First-principles data

Ge3C (R-3m) was studied in GFN1-xTB (tight binding), where its lowest optical phonon frequency at Γ (imaginary shown as negative) equals 42.52 cm⁻¹. Within PET-OMAD-S (machine-learned potential), LaPdGaN (P4/nmm) is found to have a lowest optical phonon frequency at Γ (imaginary shown as negative) of 50.82 cm⁻¹. Within PBEsol+D3(BJ), rocksalt cadmium(II) sulfide (uniaxial strain ε = +1.5% along [001]) is found to have a lowest optical phonon frequency at Γ (imaginary shown as negative) of 131.0 cm⁻¹. Pb2CrO4 (I4/mmm) was studied in r²SCAN, where its lowest optical phonon frequency at Γ (imaginary shown as negative) equals -59.29 cm⁻¹. MgAgInTe3 (Cm) was studied in PET-OMat-S (machine-learned potential), where its lowest optical phonon frequency at Γ (imaginary shown as negative) equals 23.12 cm⁻¹. Within r²SCAN, ordered ZnS0.5Te0.5 (P3m1) (uniaxial strain ε = +3% along [11-20]) is found to have a lowest optical phonon frequency at Γ (imaginary shown as negative) of 36.41 cm⁻¹. Within r²SCAN, HfSn2GeO8 (Immm) is found to have a lowest optical phonon frequency at Γ (imaginary shown as negative) of 76.73 cm⁻¹, an average lattice thermal conductivity at 300 K of 15.47 W/m-K and an average lattice thermal conductivity of the isotopically pure crystal at 300 K of 15.75 W/m-K. Au2Zn (Cmc2_1) was studied in GGA-PBEsol, where its lowest optical phonon frequency at Γ (imaginary shown as negative) equals 35.29 cm⁻¹, its electron-phonon coupling constant λ equals 0.381 and its electron MFP at 300 K equals 13.23 nm. Sr2Ag (Pnnm) (at 4 GPa) was studied in r²SCAN, where its lowest optical phonon frequency at Γ (imaginary shown as negative) equals 28.22 cm⁻¹. Cd5ZnSSe5 (R3) ((0001)-plane biaxial strain: +1%, cell clamped out of plane) was studied in r²SCAN, where its lowest optical phonon frequency at Γ (imaginary shown as negative) equals 38.67 cm⁻¹. LaAg2Al2 (I4/mmm) (biaxially strained by +1.5% in the (110) plane) was studied in HSE, where its lowest optical phonon frequency at Γ (imaginary shown as negative) equals 58.62 cm⁻¹. Within r²SCAN, B3 beryllium selenide (biaxially strained by +1.2% in the (111) plane) is found to have a lowest optical phonon frequency at Γ (imaginary shown as negative) of 475.3 cm⁻¹.